Within DFT-r2SCAN, YBe2 (P6/mmm) is found to have a modulus of rigidity of 40 GPa and a Young's modulus of 103 GPa.

Within r2SCAN+rVV10, ordered In0.5Ga0.5As (Pna21, No. 33) is found to have a modulus of rigidity of 36 GPa and a Young's modulus of 92 GPa.

defect chalcopyrite zinc indium telluride was studied in DFT-PBEsol, where its modulus of rigidity equals 17 GPa and its Young's modulus equals 42 GPa.

IrMg2Si (P63/mmc, No. 194) was studied in DFT-r2SCAN, where its modulus of rigidity equals 77 GPa and its Young's modulus equals 190 GPa.